compound & symmetry & case & method & average nearest-neighbor outward relaxation at the defect site [Å] & displacement d$_{max}$ of the most displaced host atom [Å] \\
\hline
SbTe2 & P-3m1 & neutral Te-on-Sb antisite, 27-atom cell & PBEsol & 0.050 & 0.050 \\
HfScSi & P6$_{3}$/mmc & neutral V$_{\mathrm{Hf}}$ center, 36-atom cell & PBEsol & -0.022 & 0.335 \\
MgZnO2 & P3m1 & neutral Mg vacancy, under -4.5% of biaxial strain in the (0001) plane, 36-atom cell & PBEsol & 0.131 & 0.176 \\
HfZrN2 & P-3m1 & neutral Hf vacancy, 32-atom cell & r2SCAN & 0.111 & 0.115 \\
C$_{4}$GeSi$_{3}$ & P3m1 & neutral V$_{\mathrm{Ge}}$ center, 32-atom cell & PBE & 0.147 & 0.150 \\
TaNb2MoAl12 & Pmmm & neutral Al vacancy (site 3 of 6), 32-atom cell & r2SCAN & -0.051 & 0.145 \\
C$_{3}$NTi$_{4}$ & R$\bar{3}$m & neutral N$_{\mathrm{C}}$ center (site 1 of 2), 32-atom cell & PBE & 0.004 & 0.022 \\
CdMg$_{3}$O$_{6}$Zn$_{2}$ & P1 & neutral V$_{\mathrm{O}}$ center (site 6 of 6), 24-atom cell & PBEsol & -0.060 & 0.706 \\
C$_{3}$Ta$_{2}$Ti & I4/mmm & neutral V$_{\mathrm{C}}$ center (next to 5 Ta and 1 Ti), 30-atom cell & PBEsol & 0.079 & 0.087 \\
InN$_{4}$Sc$_{3}$ & P4/mmm & neutral V$_{\mathrm{N}}$ center (next to 6 Sc), 32-atom cell & PBEsol & 0.077 & 0.104 \\
As$_{2}$In$_{3}$P & P3m1 & neutral V$_{\mathrm{In}}$ center (next to 3 As and 1 P), 24-atom cell & PBEsol & -0.328 & 0.341 \\
AlGa$_{4}$InN$_{6}$ & P3m1 & neutral V$_{\mathrm{Ga}}$ center (site 4 of 4), 36-atom cell & PBEsol & 0.211 & 0.307 \\